At the r2SCAN level, an O atom (bonded to 2 In and 2 Zn at 2.00 to 2.26 Å) in amorphous In-Ga-Zn oxide (In:Ga:Zn = 1:1:2) (defect-free, quenched sample 4) (remark: such values missed their lab check; a learned potential made the glass) shows a ¹⁷O NMR quadrupolar coupling parameter C_Q of 4.21 MHz and an asymmetry parameter η of the electric field gradient tensor of 0.55.
According to r2SCAN+rVV10//rev-vdW-DF2, AlF₂I(a) → AlF₂(a) + I(a) on the Al-terminated (110) face of Al₃Ta (remark: this method puts whole depositions too far uphill) has a reaction energy relative to isolated adsorbed species, without coadsorbate interactions of 0.63 eV.
According to PBE0-D3(BJ) on r2SCAN+rVV10 geometries, the reaction Hf-O + NH3 → Hf-NH2 + H-O of one molecule with one Hf-O bond in HfO₂ in the amorphous state (attack at the Hf of one HfO6 unit, 2.25 Å bond taken as typical, leaving O shared by 3 Hf at 106° and 140° to this bond) (remark: a learned potential made the glass) has a calculated band gap E_g at Γ of the pristine host (no molecule present) of 6.44 eV and a calculated reactant-state energy gap of the cell at the Gamma point (molecule alongside) of 6.28 eV.
At the PBE0-D3(BJ)//ωB97X-D3(BJ) level, the gas-phase reaction MoOF4 + Si(NH2)(OSiH3)3 → MoO(NHSi(OSiH3)3)F3 + HF (second reactant: a molecular model of an amino group on oxide; surface modeled: silicon oxynitride) (remark: not checked against measurements; the new group bends back onto the metal, which a surface may not allow) shows a heat of reaction ΔH at 298 K of 9.9 kJ mol⁻¹.